Within GGA-PBEsol, BaCdO₄Sn in Pmc2₁ is found to have a shear sound speed (polycrystalline) of 2.453 km/s and a Debye temperature from elastic wave velocities of 328.9 K.
Within MACE-MPA-0 (machine-learned potential), Fe₂NbPdTi₂ in I4/mmm is found to have a shear sound speed (polycrystalline) of 2.683 km/s and a Debye temperature from elastic wave velocities of 369.4 K.
HKTe in P2₁/m was studied in r2SCAN meta-GGA, where its shear sound speed (polycrystalline) equals 1.304 km/s and its Debye temperature from elastic wave velocities equals 138.8 K.
Within GGA-PBEsol, AsInO₄ in C222₁ (remark: doubtful: it relaxed to a cell whose proportions differ from the given one's by over 8%) is found to have a shear sound speed (polycrystalline) of 1.489 km/s and a Debye temperature from elastic wave velocities of 198.1 K.
Within r2SCAN meta-GGA, F₆In₂Ti in C2/m (remark: doubtful: it relaxed to a cell whose proportions differ from the given one's by over 8%) is found to have a shear sound speed (polycrystalline) of 1.210 km/s and a Debye temperature from elastic wave velocities of 153.5 K.
ordered CuIn₀.₅Ga₀.₅SeS in Fmm2 was studied in PET-OMat-S (machine-learned potential), where its shear sound speed (polycrystalline) equals 2.297 km/s and its Debye temperature from elastic wave velocities equals 272.9 K.
ordered Ga₀.₂Sc₀.₂Al₀.₆N in P1 was studied in GGA-PBEsol, where its shear sound speed (polycrystalline) equals 4.674 km/s and its Debye temperature from elastic wave velocities equals 691.7 K.
BrCaNSr in P2/m was studied in GGA-PBEsol, where its shear sound speed (polycrystalline) equals 2.829 km/s and its Debye temperature from elastic wave velocities equals 333.2 K.